Compound & Space group & Case & Theory & Remark & Result \\
\hline
gas-phase dissociative electron attachment e⁻ + SbCl2(OEt) → SbCl2 + OEt⁻ & - & - & ωB97M-V//ωB97X-D3(BJ) & not checked against measurements & reaction threshold energy from thermochemistry at 0 K 1.50 eV \\
SiMe3Cl adsorbed on hydroxylated β-Ga2O3(010), with 5.8 terminal OH and 5.8 bridging OH per nm² & - & non-dissociative adsorption, θ = 0.73 nm⁻² & HSE06-D3//r2SCAN+rVV10 & not checked against measurements; at best metastable, as a reacted form is lower in r2SCAN+rVV10 & E_ad (negative values indicate attraction to the surface) -0.71 eV \\
decomposition of adsorbed Mo(OH)Cl₄ to adsorbed MoCl₄ and adsorbed OH on the Mo(110) surface & - & - & optB88-vdW//rev-vdW-DF2 & this method puts whole depositions too far uphill & ΔE of reaction with adsorbates at infinite separation -1.04 eV \\
the gas-phase dissociation Co(CO)3(NO) → Co(CO)3 + NO & - & - & PBE0-D3(BJ)//ωB97X-D3(BJ) & not checked against measurements & bond dissociation energy (BDE) at 0 K 1.83 eV \\
a-Ta₂O₅ with a surface OH coverage of 4.7 per nm² & - & bis(ethylcyclopentadienyl)ruthenium adsorbed on a full inhibitor layer of acetylacetone (enol) (bound by Hacac + OH* → C5H7O2* + H2O; 3.1 per nm²), less one molecule per cell,, slab cell with a surface area of 1.27 nm² & transition-state theory on HSE06-D3(BJ)//r2SCAN+rVV10 & not checked against measurements; one patch of a glass that a learned potential made; the slab has a lower form; with estimated vibrations & k_B T² d ln k_des/dT for molecular desorption at 250 °C 1.09 eV; decadic logarithm of the molecular desorption rate constant in s⁻¹ at 150 °C 5.3; decadic logarithm of the molecular desorption rate constant in s⁻¹ at 250 °C 7.8; decadic logarithm of the molecular desorption rate constant in s⁻¹ at 350 °C 9.4 \\
a single Mo adatom on Ta(110) with Au in a quarter of its top layer & - & - & transition-state theory on RPBE with r2SCAN+rVV10's prefactor & not checked against measurements; the added element's arrangement is assumed & jump rate per path along the easiest diffusion direction at 25 °C 8.7e-09 s⁻¹; jump rate per path along the easiest diffusion direction at 100 °C 0.00014 s⁻¹; jump rate per path along the easiest diffusion direction at 250 °C 8.1 s⁻¹; jump rate per path along the easiest diffusion direction at 400 °C 3600 s⁻¹ \\
silicon (Si) & Fd3̄m & ordered substitutional alloy with Ge occupying 1/2 of the Si sites, cell formula SiGe, SG F4̄3m, charge 0, shear plane (111), shear direction [112̄], other σ_ij = 0 & r2SCAN & - & relative volume change at 1.4% shear strain 0.0 %; relative volume change at 3.5% shear strain 0.0 %; relative volume change at 7% shear strain -0.1 %; relative volume change at 10.5% shear strain -0.2 %; relative volume change at 14% shear strain -0.4 %; relative volume change at 17.5% shear strain -0.7 % \\
initially bare amorphous InGaZnO₄ slab with 7.7 O/nm² removed and 2 F added in place of each & - & A = 1.16 nm² per surface cell & RPBE//r2SCAN+rVV10 & a rebuilt layer, which a real surface needn't reach; one patch of a glass that a learned potential made & vacuum level shift relative to the unmodified surface, referenced to the electrostatic potential deep in the slab 1.21 eV \\
adsorbed SiHCl₃ on bare W(110) & - & non-dissociative adsorption, θ = 0.88 nm⁻² & r2SCAN+rVV10 & at best metastable, as a reacted form is lower in r2SCAN+rVV10 & net Bader charge of the adsorbate -0.10 e; adsorption-induced work function change -1.14 eV \\
gas-phase dissociative ionization e⁻ + Ru(PhEt)(dmbd) → Ru(PhEt)⁺ + dmbd + 2 e⁻ & - & PhEt: ethylbenzene, dmbd: 2,3-dimethylbutadiene & B2GP-PLYP-D3(BJ)//ωB97X-D3(BJ) & not checked against measurements & reaction threshold energy from thermochemistry at 0 K 10.31 eV \\
clean (100)-oriented TiN surface & - & reaction Ru(EtCp)(dmpd) → Ru(dmpd)* + EtCp* (Ru(EtCp)(dmpd) = (2,4-dimethylpentadienyl)(ethylcyclopentadienyl)ruthenium) at a full inhibitor layer of aniline (bound by aniline → C6H6N* + ½ H2; 4.5 per nm²), supercell area 1.78 nm², p_gas = 10 Pa & transition-state theory on r2SCAN+rVV10 & not checked against measurements; a structure isn't fully relaxed; a surface atom is drawn up, over an unknown barrier; from a constrained structure, not a true saddle; its electronic state is in doubt; with estimated vibrations & Arrhenius E_a of the reaction from the adsorbed state at 250 °C 5.42 eV; base-10 logarithm of the Arrhenius A factor for reaction from the adsorbed precursor state in s⁻¹ at 250 °C 13.9; decadic logarithm of the rate coefficient in s⁻¹ for reaction out of the adsorbed state at 250 °C -38.3; log10 of the fraction of impinging molecules that react at 250 °C -53.0 \\
2H-molybdenum ditelluride & P6₃/mmc & yttrium atom occupying a molybdenum lattice site (YMo) & HSE06 & - & nearest-neighbour Y–Te distance, charge state -3 2.89 Å; off-center distance of the Y dopant, charge state -3 0.00 Å \\
bond scission in a free C₂HCl₃ molecule to form CCl₂ and CHCl & - & parent molecule: trichloroethylene & ωB97M-V//ωB97X-D3(BJ) & not checked against measurements; a ground state's spin is unsure & bond dissociation energy (BDE) at 0 K 5.69 eV \\
amorphous Si3N4 with 4.3 NH2 and 4.3 NH per nm², carrying the product of Ru(chd)(CO)3 → Ru(chd)(CO)2* + CO & - & H2 adsorbed, slab cell with a surface area of 1.16 nm² & transition-state theory on optB88-vdW//r2SCAN+rVV10 & not checked against measurements; one patch of a glass that a learned potential made; the slab has a lower form & k_B T² d ln k_des/dT for molecular desorption at 250 °C 0.12 eV; decadic logarithm of the molecular desorption rate constant in s⁻¹ at 150 °C 11.7; decadic logarithm of the molecular desorption rate constant in s⁻¹ at 250 °C 12.0; decadic logarithm of the molecular desorption rate constant in s⁻¹ at 350 °C 12.1; decadic logarithm of the molecular desorption rate constant in s⁻¹ at 450 °C 12.2 \\
zirconium trialuminide (Al₃Zr) & I4/mmm & silicon atom occupying an aluminum lattice site (SiAl), Al sublattice 4d, Strukturbericht D0_23 & RPBE + defect scattering theory & not checked against measurements & isotropic average of the dilute-limit defect resistivity per at.% 2.31 μΩ cm per at.% \\
ruthenium metal (Ru) & Fm3̄m & hafnium on a ruthenium site at a coherent twin boundary (CTB) on (111) & RPBE on r2SCAN geometries & not checked against measurements & ΔE_seg (site adjacent to the fault plane, nearest position, negative = segregation favored) 0.246 eV; ΔE_seg (most favorable site near the fault, negative = segregation favored) -0.083 eV \\